Calculated properties

Q: What does HSE06 on r2SCAN geometries give for a Zn atom (neighbours O at 1.92, 1.97, 2.00 and 2.18 Å; H at 1.72 Å; nearest metal Zn at 2.95 Å; 1.72 Å from the defect) at interstitial H (charge 0; as H on metal; nearest metals Zn at 1.7 Å, Zn at 1.8 Å, In at 2.4 Å, Zn at 3.2 Å and In at 3.3 Å) in amorphous indium zinc oxide with an atomic In:Zn ratio of 1:1 (remark: a learned potential made the glass; the structure isn't a minimum in HSE06; this form is never the stable one in HSE06)?
A: The s-channel spin population in the atom's projector augmented-wave sphere is -0.011 electrons, the p contribution to the atom's net spin in its projector augmented-wave (PAW) sphere is 0.004 electrons and the d-orbital spin population in the atom's PAW sphere is 0.069 electrons.

Task: estimate the LAK on r2SCAN geometries result for an In atom (neighbours O at 2.07, 2.11, 2.22 and 2.36 Å; nearest metal Zn at 2.91 Å; 1.77 Å from the defect) with the most spin in its sphere at an O vacancy (charge +1; the missing O was bonded to 1 In and 3 Zn; nearest metals In at 1.8 Å, Zn at 2.2 Å, Zn at 2.4 Å, Zn at 2.5 Å and Ga at 3.5 Å) in amorphous phase of InGaZnO$_{4}$ (270 K/ps quench) (remark: a learned potential made the glass; it may ionize in a larger cell; this form is never the stable one in HSE06).
Answer: s-channel spin population in the atom's projector augmented-wave sphere 0.113 electrons, p contribution to the atom's net spin in its projector augmented-wave (PAW) sphere 0.072 electrons and d-orbital spin population in the atom's PAW sphere 0.007 electrons

Q: What does HSE06 on r2SCAN geometries give for a Ga atom (neighbours O at 1.82, 1.83 and 1.85 Å; H at 1.61 Å; nearest metal Ga at 3.18 Å; 1.61 Å from the defect) at an O vacancy holding one H (charge 0; as H on metal; the missing O was bonded to 3 Ga; nearest metals Ga at 1.8 Å, In at 2.0 Å, Ga at 2.7 Å, Ga at 3.3 Å and Ga at 3.4 Å) in amorphous In-Ga oxide (In:Ga = 1:1) (remark: a learned potential made the glass; this form is never the stable one in HSE06)?
A: The s-channel spin population in the atom's projector augmented-wave sphere is 0.002 electrons, the p contribution to the atom's net spin in its projector augmented-wave (PAW) sphere is 0.004 electrons and the d-orbital spin population in the atom's PAW sphere is 0.001 electrons.

Q: What does r²SCAN give for a Zn atom (neighbours O at 1.96, 1.96 and 1.99 Å; nearest metal Zn at 2.95 Å; 1.91 Å from the defect) with the most spin in its sphere at an O vacancy (charge +1; the missing O was bonded to 2 Ga and 1 Zn; nearest metals Zn at 1.9 Å, Ga at 2.1 Å, Ga at 2.3 Å, Ga at 3.2 Å and Zn at 3.2 Å) in amorphous gallium zinc oxide with an atomic Ga:Zn ratio of 1:1 (remark: a learned potential made the glass; it may ionize in a larger cell; this form is never the stable one in HSE06)?
A: The s-channel spin population in the atom's projector augmented-wave sphere is 0.094 electrons, the p contribution to the atom's net spin in its projector augmented-wave (PAW) sphere is 0.056 electrons and the d-orbital spin population in the atom's PAW sphere is -0.006 electrons.

Q: What does HSE06 on r2SCAN geometries give for a Ga atom (neighbours O at 1.80, 1.83, 1.85 and 1.86 Å; nearest metal Ga at 2.99 Å; 3.25 Å from the defect) at an O vacancy (charge +1; the missing O was bonded to 3 Ga; nearest metals Ga at 1.9 Å, Ga at 2.2 Å, Ga at 2.3 Å, Ga at 3.3 Å and Ga at 3.4 Å) in amorphous Ga2O3 (remark: a learned potential made the glass; this form is never the stable one in HSE06)?
A: The s-channel spin population in the atom's projector augmented-wave sphere is -0.001 electrons, the p contribution to the atom's net spin in its projector augmented-wave (PAW) sphere is -0.001 electrons and the d-orbital spin population in the atom's PAW sphere is 0.000 electrons.

Q: What does LAK on r2SCAN geometries give for a Zn atom (neighbours O at 1.96, 1.98, 1.99 and 2.20 Å; nearest metal Zn at 2.87 Å; 1.9 Å from the defect) at an O vacancy (charge +1; the missing O was bonded to 1 Ga and 2 Zn; nearest metals Ga at 1.7 Å, Zn at 1.9 Å, Zn at 2.3 Å, Ga at 3.0 Å and Ga at 3.5 Å) in amorphous Ga-Zn oxide (Ga:Zn = 1:2) (remark: a learned potential made the glass; this form is never the stable one in HSE06)?
A: The s-channel spin population in the atom's projector augmented-wave sphere is 0.019 electrons, the p contribution to the atom's net spin in its projector augmented-wave (PAW) sphere is 0.026 electrons and the d-orbital spin population in the atom's PAW sphere is 0.013 electrons.

Q: What does HSE06 on r2SCAN geometries give for an H atom (neighbours Zn at 1.80 Å (which has 3 O); nearest O at 2.08 and 2.75 Å) with the most spin in its sphere at an O vacancy holding two H (charge +1; as two H on metals; the missing O was bonded to 1 In, 1 Ga and 2 Zn; nearest metals Ga at 1.7 Å, Zn at 1.9 Å, Zn at 2.3 Å, In at 2.8 Å and Zn at 3.5 Å) in amorphous In-Ga-Zn oxide (In:Ga:Zn = 1:3:2) (remark: a learned potential made the glass; this form is never the stable one in HSE06)?
A: The s-channel spin population in the atom's projector augmented-wave sphere is 0.294 electrons.

Task: estimate the r²SCAN result for an In atom (neighbours O at 2.13, 2.13, 2.17, 2.20, 2.25 and 2.35 Å; nearest metal Zn at 3.11 Å; 5.24 Å from the defect) at an O vacancy holding one H (charge 0; as H on metal; the missing O was bonded to 3 Zn; nearest metals Zn at 1.6 Å, Zn at 1.7 Å, Zn at 2.8 Å, Zn at 3.1 Å and In at 3.2 Å) in amorphous indium zinc oxide with an atomic In:Zn ratio of 1:2 (remark: a learned potential made the glass; this form is never the stable one in HSE06).
Answer: s-channel spin population in the atom's projector augmented-wave sphere 0.001 electrons, p contribution to the atom's net spin in its projector augmented-wave (PAW) sphere 0.000 electrons and d-orbital spin population in the atom's PAW sphere 0.000 electrons

Q: What does HSE06 on r2SCAN geometries give for an O atom (neighbours Ga at 1.82 Å (which has 3 O), Zn at 1.94 Å (4 O), Zn at 2.02 Å (4 O); 5.92 Å from the defect) at an O vacancy holding one H (charge 0; as H on metal; the missing O was bonded to 1 Ga and 3 Zn; nearest metals Ga at 1.7 Å, Zn at 2.2 Å, Zn at 2.3 Å, Zn at 2.7 Å and Zn at 3.3 Å) in amorphous gallium zinc oxide with an atomic Ga:Zn ratio of 1:5 (remark: a learned potential made the glass; it may ionize in a larger cell; this form is never the stable one in HSE06)?
A: The s-channel spin population in the atom's projector augmented-wave sphere is 0.006 electrons and the p contribution to the atom's net spin in its projector augmented-wave (PAW) sphere is 0.084 electrons.

Q: What does LAK on r2SCAN geometries give for an O atom (neighbours Ga at 1.88 Å (which has 4 O), Zn at 2.08 Å (4 O), Ga at 2.10 Å (4 O), Ga at 2.15 Å (6 O); 2.76 Å from the defect) at an O vacancy (charge +1; the missing O was bonded to 3 Ga and 1 Zn; nearest metals Ga at 1.6 Å, Ga at 1.9 Å, Zn at 2.6 Å, Ga at 2.8 Å and Ga at 3.6 Å) in amorphous gallium zinc oxide with an atomic Ga:Zn ratio of 5:1 (remark: a learned potential made the glass; this form is never the stable one in HSE06)?
A: The s-channel spin population in the atom's projector augmented-wave sphere is 0.005 electrons and the p contribution to the atom's net spin in its projector augmented-wave (PAW) sphere is 0.054 electrons.

Q: What does r²SCAN give for a Zn atom (neighbours O at 1.99, 1.99, 2.00 and 2.05 Å; H at 1.96 Å; nearest metal Ga at 2.77 Å; 1.96 Å from the defect) at an O vacancy holding two H (charge +1; as two H on metals; the missing O was bonded to 4 Zn; nearest metals Zn at 1.8 Å, Zn at 1.9 Å, Zn at 1.9 Å, Zn at 2.1 Å and Ga at 3.5 Å) in a-InGaZnO (In:Ga:Zn = 5:1:6) (remark: a learned potential made the glass; the structure isn't a minimum in HSE06; this form is never the stable one in HSE06)?
A: The s-channel spin population in the atom's projector augmented-wave sphere is -0.002 electrons, the p contribution to the atom's net spin in its projector augmented-wave (PAW) sphere is 0.002 electrons and the d-orbital spin population in the atom's PAW sphere is 0.023 electrons.

Q: What does LAK on r2SCAN geometries give for an In atom (neighbours O at 2.06, 2.14, 2.16, 2.18 and 2.25 Å; nearest metal Zn at 3.04 Å; 5.19 Å from the defect) at an O vacancy holding one H (charge 0; as H on metal; the missing O was bonded to 1 Ga and 3 Zn; nearest metals Zn at 1.6 Å, Zn at 1.7 Å, Zn at 1.8 Å, Zn at 3.5 Å and Zn at 3.5 Å) in amorphous In-Ga-Zn oxide (In:Ga:Zn = 1:3:6) (remark: a learned potential made the glass; this form is never the stable one in HSE06)?
A: The s-channel spin population in the atom's projector augmented-wave sphere is 0.001 electrons, the p contribution to the atom's net spin in its projector augmented-wave (PAW) sphere is 0.001 electrons and the d-orbital spin population in the atom's PAW sphere is 0.001 electrons.

Q: What does HSE06 on r2SCAN geometries give for a Zn atom (neighbours O at 1.93, 2.02, 2.04, 2.05 and 2.28 Å; nearest metal Ga at 2.67 Å; 5.21 Å from the defect) at an O vacancy holding one H (charge 0; as H on metal; the missing O was bonded to 1 In, 1 Ga and 1 Zn; nearest metals In at 1.9 Å, Zn at 2.1 Å, Ga at 2.3 Å, In at 3.3 Å and In at 3.4 Å) in a-InGaZnO (In:Ga:Zn = 2:3:1) (remark: a learned potential made the glass; it may ionize in a larger cell; this form is never the stable one in HSE06)?
A: The s-channel spin population in the atom's projector augmented-wave sphere is 0.003 electrons, the p contribution to the atom's net spin in its projector augmented-wave (PAW) sphere is 0.003 electrons and the d-orbital spin population in the atom's PAW sphere is 0.001 electrons.

Q: What does r²SCAN give for an O atom (neighbours Ga at 1.82 Å (which has 3 O), Ga at 1.92 Å (4 O), In at 2.11 Å (6 O); 3.21 Å from the defect) at an O vacancy (charge +1; the missing O was bonded to 3 Ga; nearest metals Ga at 2.0 Å, Ga at 2.1 Å, Ga at 2.4 Å, Ga at 2.8 Å and Ga at 3.3 Å) in amorphous In-Ga oxide (In:Ga = 1:2) (remark: a learned potential made the glass; this form is never the stable one in HSE06)?
A: The s-channel spin population in the atom's projector augmented-wave sphere is 0.003 electrons and the p contribution to the atom's net spin in its projector augmented-wave (PAW) sphere is 0.041 electrons.

Q: What does r²SCAN give for a Ga atom (neighbours O at 1.84, 1.85 and 1.93 Å; nearest metal Ga at 2.99 Å; 1.6 Å from the defect) with the most spin in its sphere at an O vacancy (charge +1; the missing O was bonded to 1 In, 1 Ga and 1 Zn; nearest metals Ga at 1.6 Å, In at 2.0 Å, Zn at 2.4 Å, Zn at 3.2 Å and Zn at 3.3 Å) in a-InGaZnO (In:Ga:Zn = 1:1:2) (remark: a learned potential made the glass; this form is never the stable one in HSE06)?
A: The s-channel spin population in the atom's projector augmented-wave sphere is 0.098 electrons, the p contribution to the atom's net spin in its projector augmented-wave (PAW) sphere is 0.105 electrons and the d-orbital spin population in the atom's PAW sphere is 0.004 electrons.

Q: What does LAK on r2SCAN geometries give for a Ga atom (neighbours O at 1.81, 1.82, 1.85 and 1.91 Å; nearest metal Zn at 3.08 Å; 3.66 Å from the defect) at an O vacancy (charge +1; the missing O was bonded to 1 Ga and 2 Zn; nearest metals Zn at 1.5 Å, Ga at 2.0 Å, Zn at 2.8 Å, Ga at 3.0 Å and Zn at 3.1 Å) in amorphous gallium zinc oxide with an atomic Ga:Zn ratio of 2:1 (remark: a learned potential made the glass; this form is never the stable one in HSE06)?
A: The s-channel spin population in the atom's projector augmented-wave sphere is 0.002 electrons, the p contribution to the atom's net spin in its projector augmented-wave (PAW) sphere is 0.002 electrons and the d-orbital spin population in the atom's PAW sphere is 0.001 electrons.